First-principles data

HSE06@PBE predicts that the beryllium zinc telluride BeZn₃Te₄ (Pm) has a calculated VBM–CBM gap of 2.4 eV.
DFT-LDA gives the gallium aluminum arsenide GaAl₂As₃ (Imm2) a calculated VBM–CBM gap of 1.0 eV.
DFT-LDA gives As1 Ga3 In1 P3 (Cm) (-2% (001) biaxial strain) a calculated VBM–CBM gap of 0.8 eV.
DFT (PBE) predicts that Ge1 O4 Si1 (Cmmm) (keeping the SnSiO₄ lattice) has a calculated VBM–CBM gap of 0.8 eV.